* Zn(0001)–tetragonal zirconia-structured ZrO₂(101) interface: r2SCAN+rVV10 spacing 2.33 Å
* Ir(110) on top of Te(101̄0): r2SCAN+rVV10 (remark: this method failed a lab check: work of separation) work of separation 2.97 J/m²
* Pt₂Si(112) on top of GaAs(110): r2SCAN+rVV10 shortest distance across 2.47 Å, interface dipole 0.768 eV
* Ba₂ZnBi₂(010) with a BaTe(100) overlayer: r2SCAN+rVV10 with HSE06 band edges valence offset (film less substrate) -1.85 eV, conduction offset (film less substrate) 0.158 eV
* SiC(100) (F4̄3m) with a cubic GeTe(100) overlayer, lattice match 2: r2SCAN+rVV10 with HSE06 band edges valence offset (film less substrate) 2.07 eV, conduction offset (film less substrate) 0.125 eV
* Al(111) on top of Ge₂As₂Te₅(0001): r2SCAN+rVV10 shortest distance across 2.87 Å, interface dipole -0.296 eV
* 2D heterostructure MgAl₂S₄/ZrS₃: r2SCAN+rVV10 binding energy 14.2 meV/Å², spacing 3.42 Å, interface dipole -0.0342 eV
* Al(110) on top of V₂B₃(111): r2SCAN+rVV10 work of separation 2.66 J/m², shortest distance across 2.11 Å, contact potential -0.635 eV
* I4/mmm Mn2Au(001) on Fm-3m CaTe(100): r2SCAN+rVV10 (remark: this method failed a lab check: work of separation) work of separation 0.938 J/m²
* InAlTe₃ (space group Cc): r2SCAN+rVV10 bulk modulus 26 GPa
* BeTe (space group F4̄3m): r²SCAN volume 22.6 Å³ per atom
* Si(100) with a Pb₂ZrTiO₆(100) [perovskite (110)] overlayer: r2SCAN+rVV10 with HSE06 band edges valence offset (film less substrate) -2.21 eV
* Fm-3m Pt(111) on I41/amd Zr9S2(001): r2SCAN+rVV10 work of separation 6.13 J/m², shortest distance across 2.59 Å, contact potential 2.23 eV
* P63/mmc Hf2S(10-10) on Pm-3m TlBr(110): r2SCAN+rVV10 with HSE06 band edges (remark: this method failed a lab check: a barrier's change between two metals on one substrate) electron barrier -0.0740 eV, hole barrier 1.92 eV
* Nb2GaC MAX phase (space group P63/mmc): r²SCAN work of adhesion to Mg(0001) by r2SCAN 2.94 J/m², wetting ratio with Mg(0001) by r2SCAN 2.41
* BL Nb₃TeCl₇: r2SCAN+rVV10 work of separation 0.231 J/m², shear stiffness 13.5 GPa/nm, gap between the layers' outermost nuclei 2.94 Å
* Sc₅HfN₆ (space group C2/m): r²SCAN bulk modulus 225 GPa
* LaSi/Si(110) metal-semiconductor junction: r²SCAN interface energy 0.534 J/m²
* SrHfO₃(001) on top of GaAs(110): r2SCAN+rVV10 work of separation 1.29 J/m², shortest distance across 1.93 Å, interface dipole -1.46 eV
* BaCu₂O₂(112) with an AgAuF₄(112) overlayer: r2SCAN+rVV10 with HSE06 band edges valence offset (film less substrate) -1.03 eV, conduction offset (film less substrate) -1.31 eV
* ZnSe(110) with a RbIO₃(112̄0) overlayer: r2SCAN+rVV10 with HSE06 band edges valence offset (film less substrate) -1.20 eV, conduction offset (film less substrate) 0.0491 eV
* Cu₃Au(111)–LiNbO₃(112̄0) interface: r2SCAN+rVV10 spacing 1.89 Å
* 2D heterostructure MoTeS/PtSeTe: HSE06 with r2SCAN's spin-orbit shift (remark: unreliable, as it has next to no gap) calculated lower sheet's gap 1.13 eV, calculated upper sheet's gap 1.49 eV
* BP(110) on top of CuInS₂(110): r2SCAN+rVV10 work of separation 1.16 J/m², shortest distance across 1.89 Å, interface dipole 0.508 eV